Computed values

Q: What does r2SCAN meta-GGA give for Hf2Ti3Fe2 (#12)?
A: The EFG tensor eigenvalue V_zz for Hf is 6.09 ×10²¹ V/m², the (V_xx − V_yy)/V_zz at the Hf site is 0.35, the Hf quadrupolar coupling magnitude is 496 MHz, the highest ν_NQR(Hf) is 105 MHz, the EFG tensor eigenvalue V_zz for Fe is 3.91 ×10²¹ V/m² and the (V_xx − V_yy)/V_zz at the Fe site is 0.11.

Q: What does r2SCAN+U give for Mg4W2O9 (C2/c)?
A: The EFG tensor eigenvalue V_zz for W is 20.4 ×10²¹ V/m² and the (V_xx − V_yy)/V_zz at the W site is 0.25.